CsKAg4Cl4IBr in Pm was studied in DFT (PBEsol), where its θ_D^el equals 94.25 K. Ca3SrO4 in R-3m, no. 166 was studied in DFT (PBEsol), where its hole effective mass (harmonic mean over directions) equals 0.823 m0, its polycrystalline shear modulus in the Voigt-Reuss-Hill approximation equals 72.81 GPa, its Hill Young's modulus E_H equals 178.6 GPa, its single-crystal elastic constant C11 equals 202.2 GPa and its single-crystal elastic constant C12 equals 60.88 GPa.